[r²SCAN+rVV10] Si(111) with a full top-site Cl termination (one Cl per top Si atom) after adsorbing 6.9 Cl per nm², removal of one surface atom as SiCl4(g), 1.15 nm² slab cell (remark: not checked against measurements; a rebuilt layer, which a real surface needn't reach; an upper bound): energy of removal at the most favourable site found, using surface ligands where any are needed = 0.87 eV